Calculated properties

| compound | symmetry | case | theory | remark | CBM effective mass [m_e] |
|---|---|---|---|---|---|
| Cd5ZnS5Se | P31m | - | DFT (PBEsol) | - | 0.11 |
| CaCO3 | Pnma | lattice fixed to that of PbCO3 | DFT-LDA | - | 1.04 |
| AlFeBi2O6 | R3 | - | DFT-LDA | - | 4.23 |
| Ge4ScBi3Te10 | Pm | - | DFT (r2SCAN) | - | 0.17 |
| Ca3HfTi2O9 | P-3m1 | on the lattice of Sr3HfTi2O9 | DFT (r2SCAN) | - | 0.74 |
| TiZr2HfO8 | I-4 | +1% uniaxial deformation along [001] | DFT (PBE) | - | 2.84 |
| VTaO5 | Pm | at 3 GPa | DFT (PBE) | doubtful | 1.37 |
| WSe3 | P21/c | - | DFT-LDA | - | 0.31 |
| beta-Ge3N4 | P63/m | +3% uniaxial strain along [0001] | DFT (PBEsol) | - | 0.23 |
| ordered Zr0.5Hf0.5O2 | P21 | - | DFT (PBEsol) | - | 1.33 |
| ZrHf2S4Se2 | P3m1 | -0.5% biaxial strain in the (0001) plane | PBE+D3(BJ) | - | 0.48 |
| SnPbCa2O6 | Pmm2 | - | DFT (PBEsol) | - | 0.16 |